Calculations on hexagonal In3Au2CuSc3 [No. 189] with DFT-r2SCAN yield a field gradient Vzz (Sc) of 1.57 ×10²¹ V/m², a field gradient's asymmetry (Sc) of 0.91, a quadrupole coupling size (Sc) of 8.36 MHz, a highest NQR line (Sc) of 1.63 MHz, a field gradient Vzz (Cu) of 3.38 ×10²¹ V/m² and a field gradient's asymmetry (Cu) of 0.00.